Compound  System  Method  Remark  Result
α-quartz SiO₂  Agᵢ defect, charge +2, spin 1/2, about C2 symmetry, nucleus: Si with 4 O at 1.57 to 1.69 Å, 2.88 Å from the atom with the most spin, mean of 2 alike  r2SCAN on HSE06 geometries  -  net spin on the atom (in its Voronoi cell) -0.003 electrons
clean Mo(110) surface  Cl atom (bonded to Ta, and to 2 Mo of the surface; one of 2 alike) of intact adsorbed TaCl5, adsorbed at an areal density of 0.89/nm²  r2SCAN on r2SCAN+rVV10 geometries  at best metastable, as a reacted form is lower  Bader charge of Cl (ground state) -0.63 e; Bader charge of Cl (with the core hole, counting its charge) -0.09 e; adsorbate's gain of Bader electrons with the core hole (which overstates the charge transfer) 0.64
Si₀.₅Ge₀.₅(100)-2×1 capped with one H per dimer atom  etch step (*Ge)2(*SiH)GeH + CF3(g) → (*Ge)2(*SiH)Ge• + CHF3(g) (CF3• taking H), A = 1.22 nm² per surface cell  RPBE//r2SCAN+rVV10  not checked against measurements; one random arrangement of the alloy  adsorption energy before reaction (negative if bound) 0.18 eV; reaction energy (from the separated reactants to the separated products) -1.55 eV; reaction energy (from the separated reactants to the adsorbed products, before desorption) -1.42 eV; desorption energy of the gaseous product -0.13 eV
non-crystalline InGaZnO₄ with 6.9 surface OH groups per square nanometer  MoO2Cl2 adsorbed, slab cell with a surface area of 1.16 nm²  r2SCAN+rVV10  one patch of a glass that a learned potential made; the adsorbed molecule has a nearly broken bond; the slab has a lower form  shortest distance from the molecule's Mo to the surface's O 2.00 Å; shortest distance from the molecule's Cl to the surface's Ga 2.28 Å; shortest distance from the molecule's O to the surface's H 1.82 Å; elongation of the molecule's most stretched Mo-Cl bond on adsorption 22 %; net Bader charge of the adsorbed molecule -0.16 e